Calculated properties

| Formula | Symmetry | Case | Method | Remark | Ionization potential (IP) [eV] | expt. |
|---|---|---|---|---|---|---|
| CdHg₄SeTe₄ | R3m, #160 | (11-20) slab, 6.8 Å thin film | PBEsol | - | 5.02 | - |
| InOCl | Pmmn | sheet, 2 layers | r2SCAN+rVV10 | - | 8.01 | - |
| WSSe | R3m, #160 | two-dimensional crystal, thickness of 2 layers | optB86b-vdW | doubtful | 5.80 | - |
| CdS | - | (110) surface slab, ca. 10 Å thick, outermost sulfur exchanged for tellurium | HSE06@PBE | - | 5.36 | - |
| Ge₃STe₂ | Cm, #8 | (010) slab, 6.1 Å thin film | HSE06 | - | 4.94 | - |
| SiO₂ | Cc, #9 | (010) slab, 13.2 Å thin film | HSE06@PBE | - | 7.87 | SiO2 (amorphous): ionisation energy = 9.4 eV |
| WS2 | - | sheet | revPBE | - | 5.62 | - |
| Sn₂Se₃S | - | two-dimensional crystal | PBEsol | - | 6.29 | - |